Computed values

rhombohedral GaInO4Zn (R3m, No. 160), point defect Ge_In, ordered host, defect charge +1, carrier scattering of phonons omitted, direction-averaged by HSE06 (partly with r²SCAN force constants) + T-matrix and Boltzmann transport (remark: the same calculation in r2SCAN missed its lab check on dopants that give free carriers; the defect's scattering is probably a little low; the real, disordered material conducts heat much less well) -> lattice thermal conductivity at 300 K (1e17 defects/cm³) 25.4 W/(m K), lattice thermal conductivity at 300 K (1e18 defects/cm³) 25.4 W/(m K), lattice thermal conductivity at 300 K (1e19 defects/cm³) 25.2 W/(m K), lattice thermal conductivity at 300 K (1e20 defects/cm³) 23.5 W/(m K), lattice thermal conductivity at 300 K (1e21 defects/cm³) 17.1 W/(m K)
Co_ad on the Si-terminated CoSi2(111) slab already carrying 8.1 O adatoms per nm², A = 1.12 nm² by r²SCAN+rVV10//rev-vdW-DF2 (remark: the same calculation in rev-vdW-DF2 missed its lab check on clean surfaces; the surface itself rearranges; the layer rearranges into a lower form than its reference; the layer has a lower arrangement that the search missed; the search may have missed a lower arrangement of the layer; may include a further rebuilding of the surface) -> formation energy (against Co(s)) -0.58 eV, change in adsorption energy from the clean surface (positive if weaker) -0.30 eV
beta-N4Si3, point defect S_N, N 2c site on the threefold axis, +1 charge state by PBEsol (remark: its small supercell probably lowers the symmetry) -> on-site force constant of S (softest direction) 5.5 eV/Å², on-site force constant of S (intermediate direction) 28.1 eV/Å², on-site force constant of S (stiffest direction) 28.1 eV/Å²
gas-phase dissociation CpH → Cp + H, parent molecule: cyclopentadiene by r²SCAN-D4//ωB97X-D3(BJ) (remark: not checked against measurements) -> bond dissociation energy at 0 K 3.25 eV
SiMe3(OH) adsorbed on Si(111), with one H on each top Si atom, not dissociated, surface concentration 0.87E14 cm-2 by rev-vdW-DF2//r²SCAN+rVV10 (remark: not checked against measurements) -> adsorption energy (negative if bound) -0.27 eV
CoCp2 adsorbed on amorphous Al2O3 with 7.2 OH per nm², coverage 0.90 per nm², intact by rev-vdW-DF2//r²SCAN+rVV10 (remark: not checked against measurements; one small patch, and a learned potential made the glass; the surface is metastable, as it has a lower form) -> adsorption energy (negative if bound) -0.76 eV
gas-phase reaction POCl3 + H2O → POCl2(OH) + HCl by PBE0-D3(BJ) -> magnitude of the transition state's imaginary frequency 237 cm-1, O-H distance in the transition state (breaking bond) 1.026 Å, P-Cl distance in the transition state (breaking bond) 2.397 Å, Cl-H distance in the transition state (forming bond) 1.845 Å, P-O distance in the transition state (forming bond) 1.810 Å
H at an interstitial site in amorphous Ga-Zn oxide (Ga:Zn = 1:5 at. ratio), in charge state -1, bonded as H–O(Zn)2 with O–Zn distances 1.93, 2.06 Å, next O 1.8 Å from H by r²SCAN (remark: a learned potential made the glass; this method's wavenumbers just missed their lab check) -> harmonic O-H stretch wavenumber 3281 cm-1, O-H bond length 0.988 Å, Bader charge of H 0.59 e
the aqueous cleavage of the Si-Si bond of Si(SiH3)2(OH)-SiH3 (a cluster model of silicon) by HF2⁻, 4 further explicit waters, etchant at 1 mol/L, an alternative to the lowest path found, associative path by r²SCAN-D4/SMD//B3LYP-D4 (remark: this method missed its lab check) -> Gibbs energy barrier at 25 °C (largest rise from the reactants or any minimum reached first) 72.7 kJ/mol
SiF4 adsorbed on the W (110) facet by detailed balance with unit sticking on r²SCAN+rVV10//rev-vdW-DF2 (remark: the same calculation in rev-vdW-DF2 missed its lab check on binding energies) -> log10 of the desorption rate constant in s⁻¹ (200 °C) 11.8, log10 of the desorption rate constant in s⁻¹ (300 °C) 12.2, log10 of the desorption rate constant in s⁻¹ (400 °C) 12.5
alpha-quartz O2Si (P3221, No. 154), N_O-Mg_Si associate, charge 0, spin 1/2, about C1 symmetry, nucleus: Si with 4 O at 1.60 to 1.71 Å, 2.87 Å from the atom with the most spin by HSE06 -> net spin on the atom (in its Voronoi cell) 0.007 electrons, net p spin on the atom (in its PAW sphere) 0.002 electrons, net d spin on the atom (in its PAW sphere) 0.004 electrons
the reaction AlCpI* → AlI* + (Cp)* on Al/Ni-terminated NiAl(110) by rev-vdW-DF2 (remark: the saddle has no imaginary mode on a rigid slab) -> Al-C distance in the transition state (breaking bond) 3.59 Å, net Bader charge on the adsorbate in the transition state -0.44 e, zero-point correction to the forward barrier -0.05 eV
As dangling bond (backed by one Al, one Ga and one In) with added H near the interface of Al2O3 on As-terminated In0.5Ga0.5As(001), 0.8 Å into In0.5Ga0.5As from its As-terminated (001) underside, which forms interface 2 with Al2O3 by HISS (remark: one site in one model; the defect moves or rebonds away from this site; a lower structure may be missing; not checked against measurements) -> passivation reaction energy (negative if exothermic) exchanging atoms with H2 molecules (Fermi level at mid-gap of In0.5Ga0.5As) -0.19 eV
pristine Ru(0001), RuO4 adsorbed on a full inhibitor layer of trimethylamine (bound by NMe3 → C3H8N* + ½ H2; 3.2 per nm²), less one molecule per cell,, supercell area of 1.57 nm² by transition-state theory on r²SCAN+rVV10 (remark: not checked against measurements; with estimated vibrations) -> Arrhenius activation energy of molecular desorption (250 °C) 4.80 eV, log10 of the prefactor of molecular desorption in s⁻¹ (250 °C) 17.7, log10 of the rate constant of molecular desorption in s⁻¹ (150 °C) -39.5, log10 of the rate constant of molecular desorption in s⁻¹ (250 °C) -28.5, log10 of the rate constant of molecular desorption in s⁻¹ (350 °C) -21.1
tetragonal AlTi (P4/mmm, No. 123), L10 structure, in tension along [001], other stresses relaxed by r²SCAN (remark: not checked against measurements; in r2SCAN an instability sets in before the peak) -> engineering tensile strain at the peak stress 37.5 %
the aqueous reaction NH2OH + Si(OH)(OSiH3)3 → Si(OH)(ONH2)(OSiH3)2 + SiH3(OH), undissociated molecules at 1 mol/L in pure water, no explicit solvent by ωB97M-V/C-PCM//B3LYP-D4 (remark: checked against only a few measurements) -> Gibbs energy of reaction at 25 °C 19.9 kJ/mol